Simulation summary

r²SCAN+U predicts that PuPbLiCl6 in P-31c, #163 has an enthalpy of formation of -2.0 eV atom⁻¹.
r²SCAN gives SnTiScN in P63mc, #186 a plasma energy of 4.59 eV, a root mean square (RMS) electron velocity on the Fermi surface of 5.34 ×10⁵ m/s, a ρ0λ product of 13.1 ×10⁻¹⁶ Ω m², a plasma frequency along the direction where it is lowest of 2.72 eV, an ωp,max of 5.28 eV and a product of resistivity and electron mean free path along the most favourable axis of 10.1 ×10⁻¹⁶ Ω m².
HSE gives Ag2FeInO4 in P-3m1 a calculated smallest direct band-gap energy Eg,dir of 2.13 eV.
HSE gives ScNpO6H2 in P-1, #2 a calculated electronic band gap of 3.0 eV.